Calculated properties

With r2SCAN+U, we obtain for NiCa2AsO6 (space group P21/m, No. 11) an electron mass (along b) of 2.0 m_e and an electron mass (along [10−1]) of 3.7 m_e.